DFT results

Q: What does MACE-MPA-0 (machine-learned potential) give for Sr₂RuSnO₆ (space group #123)?
A: The formation energy from the elements is -2.07 eV atom⁻¹.

Task: estimate the DFT (LDA) result for Fe₅Co₃Pt₂ (space group #123) (-1% isotropic strain within the (001) plane).
Answer: density of electronic states g(E) within roughly 0.2 eV on either side of the Fermi level 0.919 states/eV per atom, spin polarization near the Fermi level -49.56 % and highest spin moment of any atom 2.719 μB

Task: estimate the PBE+D3(BJ) result for SnMoS₄ (space group #11) (-1.5% isotropic strain within the (001) plane).
Answer: longest Mo bond length in the first coordination shell 2.885 Å and lattice strain perpendicular to the (001) planes 1.177 %

Task: estimate the Stillinger-Weber (force field) result for ordered Cd₀.₅Hg₀.₅S₀.₅Te₀.₅ (space group #25).
Answer: bulk modulus B 49 GPa

Task: estimate the EAM (force field) result for Fe₃Co₇ (space group #38) (+1% isotropic strain within the (001) plane).
Answer: atomic volume 11.3 Å3/atom

Task: estimate the DFT-PBEsol result for a free-standing 2D crystal of germanium(II) selenide (ε_biax = -1.5% in plane).
Answer: average nearest-neighbor distance 2.512 Å, z_max − z_min of the atomic positions 2.684 Å, minimum distance from Ge to its nearest neighbors 2.512 Å and longest Ge bond length in the first coordination shell 2.664 Å

Task: estimate the DFT-PBE result for RuNi₂Cd (space group #225).
Answer: atomic volume 13.9 Å3/atom

Task: estimate the DFT-r2SCAN result for In₂GaAl₃N₆ (space group #156).
Answer: me* 0.20 m_0

Q: What does DFT-PBE give for ZrNbN2 (space group Imma) (+1% uniaxial strain along [100], other dimensions held)?
A: The density of electronic states g(E) within roughly 0.4 eV on either side of the Fermi level is 0.396 states/eV per atom.

Task: estimate the DFT-PBE result for ordered Mg₀.₅Cd₀.₅Te (space group #160).
Answer: lowest optical-branch frequency at the BZ center (negative for an imaginary mode) 34.27 cm⁻¹

Task: estimate the DFT-HSE06 result for K₄HgCS (space group #160) (+2% isotropic strain within the (0001) plane).
Answer: calculated lowest direct band-gap energy E_dir 0.958 eV

Q: What does DFT-r2SCAN give for PtCuAsS₂ (space group #36) (-2.4% strain applied along the [010] axis)?
A: The longest As bond length in the first coordination shell is 2.460 Å and the mean ε_trans is 0.752 %.